Computed values

Compound	Symmetry	System	Method	Remark	Result
gaseous XeF3⁺	-	singlet, cation of: xenon trifluoride	ωB97X-D3(BJ)	-	center-to-ligand d_min(Xe–F) 1.830 Å; maximum centre-to-ligand Xe–F distance 1.870 Å; minimum bond angle θ(F–Xe–F) 83 degrees; maximum F-Xe-F angle 167 degrees
a rearranged form of fluorinated rutile TiO2(110), with terminal F and bridging F, after replacing 5.2 O per nm² by 2 F each	-	1.15 nm² cell	r2SCAN+rVV10	a rebuilt layer, which a real surface needn't reach; from a provisional projection; sensitive to the slab's thickness	mean ICOHP before surface modification of the Ti–F and Ti–O backbonds that stay unbroken (surface Ti that binds 1 of the added F atoms) -4.01 eV; mean ICOHP of the retained back-bonds between surface Ti bound to 1 newly introduced F and its F and O neighbours, following modification -4.35 eV
OSG (SiCOH) with two methyl groups per three Si atoms (modeled as Si27C18O45H54)	-	reaction Si-O + H2S → Si-SH + H-O of one molecule with one Si-O bond, final state, one representative site with initial d(Si–O) = 1.62 Å and ∠Si–O–Si = 139°, attacked Si neighbors 4 O, leaving O neighbors 2 Si	r2SCAN+rVV10	the glass is a bond-switching model	QTAIM charge of the attacked Si center 3.13 e; AIM charge on the departing oxygen atom -1.46 e; net Bader charge on the reacting molecule's S -0.71 e; QTAIM charge of the transferred H atom 0.64 e
dissociation of adsorbed C6H6 into adsorbed cyclo[CCHCHCHCHCH] and adsorbed H on Rh(111)	-	-	rev-vdW-DF2	this method missed its lab check	activation energy from the adsorbed reactant 1.13 eV; ETS − E(gas-phase reactant) -1.27 eV
gaseous MoOCl(OH)	-	name: chloro(hydroxo)oxomolybdenum	binary-encounter-Bethe (BEB) theory on Hartree-Fock orbitals with an ωB97M-V threshold	not checked against measurements; Hartree-Fock's electronic state may differ from DFT's	total electron ionization (EI) cross-section maximum 10.0 Å²; electron energy at which the ionization cross section peaks 84 eV
W	Im-3m	vacancy-mediated Ni diffusion, occupying the W lattice site, associated with a missing W atom	r2SCAN meta-GGA	-	nickel Bader net charge in the minimum-energy state -0.33 e; magnetic moment of the nickel atom in the minimum-energy configuration 0.0 μ_B; relaxation volume in the lowest-energy state -9.2 Å³; shortest Ni-W distance in the lowest-energy state 2.72 Å
Al(CH3)Cl2* → AlCl2* + CH3* on Cu(111)	-	-	harmonic transition-state theory on r2SCAN+rVV10//rev-vdW-DF2	the same calculation in rev-vdW-DF2 missed its lab check on barriers	log₁₀ of the forward rate constant kf (s⁻¹) at 200 °C 5.3; log₁₀ of the forward rate constant kf (s⁻¹) at 300 °C 6.5; log₁₀ of the forward rate constant kf (s⁻¹) at 400 °C 7.4; base-10 logarithm of the per-site reverse rate constant in s⁻¹ at 300 °C and unit coverages 10.3; log₁₀ of the surface reaction probability per collision from the gas phase at 300 °C 0.0
reaction Ir(acac)3(g) + 57/4 O2(g) → Ir(s) + 9 CO2(g) + 6 CO(g) + 21/2 H2O(g)	-	acac: acetylacetonate	RPBE//rev-vdW-DF2	this method missed its lab check, putting depositions too far uphill	ΔE_elec of reaction -53.02 eV; Gibbs reaction energy at 200 °C, all gases at 1 bar each -60.58 eV; Gibbs reaction energy at 300 °C, all gases at 1 bar each -62.09 eV; Gibbs reaction energy at 400 °C, all gases at 1 bar each -63.61 eV
free-standing (-111) slab of monoclinic (P21/c) Hf0.5Zr0.5O2 with 5 cation layers	-	2 H2O adsorbed on each side of the slab per 44 Å² cell, alternating Hf and Zr cation planes	one-shot HSE06 on r2SCAN+rVV10 orbitals and geometries	this method missed its lab check; sensitive to the arrangement of H; the k-mesh can miss a band edge	E_vac − E_VBM(bulk) on the side with the higher vacuum level 7.33 eV; IP (bulk VBM, lower-vacuum-level side) 7.28 eV
LaMgGa	P-62m	r2SCAN structure	LAK	-	⟨vF⟩ 3.16 ×10⁵ m/s
B-Nb2O5	-	Zr atom occupying a Nb lattice site (Zr_Nb), atoms exchanged with reservoirs of the pure elements	HSE06 hybrid DFT	a hybrid suits this metal reservoir poorly; not checked against measurements	formation energy with the Fermi level at midgap -0.71 eV; equilibrium charge state for a mid-gap Fermi level -1 e; defect formation energy ΔHD,q (q = -1, EF = EV) 1.38 eV
the reaction Ru(acac)2(CO)2* → Ru(acac)(CO)2* + acac* on Ru(0001) precovered with 5.7 NH per nm²	-	1.59 nm² cell, acac: acetylacetonate	rev-vdW-DF2	this method missed its lab check on clean surfaces' barriers; DFT didn't follow the whole path; the clean surface's value is doubtful	ΔEa,app (covered − clean), with gas-phase reference states 0.76 eV
Si(001)-2×1 surface without adsorbates	-	gain peak (mostly the antisymmetric Si-H stretch of SiH2 bonded to Si) in the infrared difference spectrum (after less before, reacting groups only, field normal to the surface, 20 cm-1 line width) of the step Si2H6(g) → Si2H5* + H* (at the two atoms of one dimer (bare Si and bare Ge)), 2.4 nm² supercell	r2SCAN+rVV10	not checked against measurements; this method's intensities are noisy on Si and Ge, and weak ones by twofold or more; the product may have lower forms	increase in infrared intensity per cell (equivalent single line of the same height) 40 km/mol
amorphous SiO2 surface with an OH density of 4.1 nm⁻²	-	reaction O-H* + Mo(NMe2)4 → O-Mo(NMe2)3* + HNMe2 (Mo(NMe2)4 = tetrakis(dimethylamido)molybdenum), 1.45 nm² surface unit cell	rev-vdW-DF2//r2SCAN+rVV10	not checked against measurements; a structure isn't fully relaxed; one patch of a glass that a learned potential made; the slab has a lower form	adsorbed-product state energy with respect to the isolated reactants -1.51 eV; product desorption energy 0.45 eV
supported Au_2 cluster on hydroxylated α-Al2O3(0001) at a bridging-OH density of 15.3 nm⁻²	-	best structure from the search, no reaction with the substrate	HSE06+D3(BJ)//r2SCAN+rVV10	the same calculation in r2SCAN+rVV10 missed its lab check	energy gain per atom on clustering of isolated adatoms (positive if clustering is favourable) 1.08 eV; energy required to detach a single atom from the cluster onto the bare surface as an isolated adatom 2.16 eV; per-atom atomisation energy of the adsorbed cluster into gas-phase atoms, leaving the clean slab 1.86 eV
one added water molecule (whole or as two hydroxyls) in amorphous In-Ga-Zn oxide (In:Ga:Zn = 2:1:2)	-	at a site beside a void where it rests at charge 0 as two hydroxyls, with O bonded to Zn at 2.09 Å, In at 2.25 Å, In at 2.29 Å, and O bonded to Zn at 1.95 Å, In at 2.30 Å	HISS	a learned potential made the glass; not checked against measurements, and a related check on crystals missed; one site in one model	energy difference ΔE (two hydroxyls minus intact molecule) -0.06 eV
the reaction Ru(C2H5)Cl3* → Ru(C2H4)Cl3* + H* on Al-terminated RuAl(100)	-	-	RPBE//rev-vdW-DF2	this method puts whole depositions too far uphill; the program warned about an electronic state	reaction energy E_rxn, non-interacting separate adsorbates -0.10 eV
interstitially incorporated K in amorphous ZrSiO4	-	charge state +1, EF at midgap, averaged over the lowest-energy site of each cell	r2SCAN meta-GGA	not checked against measurements; a learned potential made the glass	solution energy relative to bulk K -3.20 eV; solution energy (atomic K reference) -4.05 eV
isolated Ar⁰–Hg⁰ atom pair	-	lowest electronic state obtained, classical binary collision, repulsive part of the potential only, energy in the centre-of-mass frame	scalar-relativistic ωB97M-V	not checked against measurements	σMT(E = 100 eV) 4.60 Å²; σMT(E = 300 eV) 2.79 Å²; σMT(E = 1000 eV) 1.52 Å²; σMT(E = 3000 eV) 0.783 Å²
O vacancy near the interface of ZrO2 on SiO2 on Si(001)	-	interface 1: SiO2 on upper Si(001) face, distance into amorphous SiO2: 2.2 Å, nearest neighbors of site: 2 Si	HISS	one site in one model; not converged with the cell's size; the same calculation in HSE06 missed its lab check	effective correlation energy U for defect charge q = +1 -0.28 eV
polar orthorhombic (Pca21) Hf0.5Zr0.5O2 with La on 3.12% of the cation sites, Ga on 3.12% of the cation sites and compensating vacancies on 1.56% of the O sites	-	stress-free, one quasi-random Hf15Zr15LaGaO63 cell, single domain, axis 1 the long one and 3 along the polarization as counted from fluorite	r2SCAN+rVV10	not checked against measurements	piezoelectric strain coefficient d33 -3.3 pm/V; piezoelectric strain coefficient d31 -1.9 pm/V; piezoelectric strain coefficient d32 -3.2 pm/V; piezoelectric strain coefficient d15 -2.2 pm/V; piezoelectric strain coefficient d24 5.9 pm/V; film piezoelectric modulus d33,f under substrate clamping, along c -4.87 pm/V
amorphous InGaZnO4	-	Zn atom (bonded to 5 O; 3.25 Å from the defect) at an O vacancy (charge 0; the missing O was bonded to 2 In, 1 Ga and 1 Zn; nearest metals In at 1.9 Å, Zn at 2.0 Å, Ga at 2.0 Å, In at 2.1 Å and Zn at 3.3 Å)	r2SCAN meta-GGA	such values missed their lab check; a learned potential made the glass	nuclear quadrupole coupling constant C_Q of ⁶⁷Zn 17.6 MHz; asymmetry parameter of the nuclear quadrupole interaction 0.12
the gas-phase dissociative ionization e⁻ + HfHCl → HfH + Cl⁺ + 2 e⁻	-	-	PBE0-D3(BJ)//ωB97X-D3(BJ)	not checked against measurements	thermochemical threshold at 0 K 18.23 eV
surface obtained from the bare (111) face of bixbyite-structured In2O3 by exchanging 6.8 O per nm² for 2 Cl apiece	-	removal of one surface atom as InCl3(g), surface unit cell of 1.78 nm²	r2SCAN+rVV10	not checked against measurements; a rebuilt layer, which a real surface needn't reach; an upper bound	removal energy at the easiest site found, with any ligands taken from the surface 1.34 eV
Hf-O bond scission by aqueous HF2⁻ in Hf(OH)3-OSi(OH)3 (a model cluster for Hf silicate)	-	3 additional explicit waters, etchant concentration 1 mol/L, via initial coordination of the entering group to the metal	PBE0-D3(BJ)/SMD//B3LYP-D4	this method missed its lab check; the change with temperature is unreliable; rough, as its top isn't a saddle; the metal has fewer neighbors than in many solids, so may react far more easily than its film; the metal may hold too few waters; ωB97M-V's barriers on metals are below measured ones; forms with a further bridge, which can be much lower, were left out	log10 k (Eyring, per bond, k in s⁻¹, 80 °C, 1 M etchant) 4.9
ZrAl	Cmcm	0.2 atomic percent excess zirconium	RPBE + transition-state theory with r2SCAN vibrations	the same calculation in r2SCAN missed its lab check on diffusion in compounds; a lower path may exist	activation energy for net-transport (not tracer) diffusion of Zr along the a axis at 300 °C 2.67 eV; base-10 logarithm of the net-transport diffusion coefficient of zirconium along [100], as distinct from its tracer value, in cm²/s at 100 °C -40.1; base-10 logarithm of the net-transport diffusion coefficient of zirconium along [100], as distinct from its tracer value, in cm²/s at 300 °C -27.6; base-10 logarithm of the net-transport diffusion coefficient of zirconium along [100], as distinct from its tracer value, in cm²/s at 400 °C -24.1
adsorbed layer of CH on Al-terminated Al3Ti(110)	-	1.4 nm² surface supercell	optB88-vdW//rev-vdW-DF2	not checked against measurements	adlayer formation energy per adsorbate at 0.7/nm², with gaseous CH4 and H2 as reference states 1.14 eV; adlayer formation energy per adsorbate at 2.1/nm², with gaseous CH4 and H2 as reference states 1.16 eV; adlayer formation energy per adsorbate at 4.3/nm², with gaseous CH4 and H2 as reference states 1.24 eV; adlayer formation energy per adsorbate at 6.4/nm², with gaseous CH4 and H2 as reference states 1.32 eV
an O vacancy near the interface of amorphous Al2O3 on amorphous InGaZn4O7	-	5.0 Å into the amorphous InGaZn4O7 from interface 2, at a site bonded to 1 Ga + 3 In + 1 Zn	HSE06 hybrid DFT	one site in one model	integrated spin density in charge state +1 1 μ_B; shortest Ga-In distance across the vacancy in charge state +1 3.01 Å; largest Hirshfeld-projected spin on any one atom, an In atom, charge state +1 0.30 μ_B
adsorbed layer of SiH3 on Si-terminated Mo5Si3(110)	-	1.01 nm² surface supercell	RPBE//rev-vdW-DF2	not checked against measurements; at best metastable in rev-vdW-DF2; a forced packing, past saturation	adlayer formation energy per adsorbate at 9.9/nm², with gaseous SiH4 and H2 as reference states 0.60 eV
non-crystalline In-Zn oxide of metal composition In:Zn = 1:3	-	Zn atom (bonded to 4 O; 3.81 Å from the defect) at an O vacancy holding one H (charge +1; as H on metal; the missing O was bonded to 1 In and 3 Zn; nearest metals Zn at 1.9 Å, In at 2.1 Å, Zn at 2.3 Å, Zn at 2.8 Å and Zn at 3.2 Å)	HSE06 on r2SCAN geometries	such values missed their lab check; a learned potential made the glass	nuclear quadrupole coupling constant C_Q of ⁶⁷Zn 51.2 MHz
cleavage of the Ti(NH3)–Cl bond in gas-phase TiCl(NH3)	-	-	CCSD(T)//ωB97X-D3(BJ)	not checked against measurements; a ground state's spin is unsure	dissociation energy at 0 K 4.68 eV
amorphous Al2O3 on amorphous In3GaZn2O8	-	model's 18 Zn atoms bonded to four O in the amorphous In3GaZn2O8 in a stack	PBEsol on HSE06 geometries	atoms' shifts narrowly missed their lab check; one small model of the interface	average initial-state zinc 2p core-level binding energy shift with respect to the mean line position within the amorphous In3GaZn2O8 0.03 eV; initial-state Zn 2p XPS shift (minimum, referenced to the average peak position inside the amorphous In3GaZn2O8 film) -0.39 eV; highest initial-state contribution to the zinc 2p binding-energy shift relative to the mean line inside the a-In3GaZn2O8 0.36 eV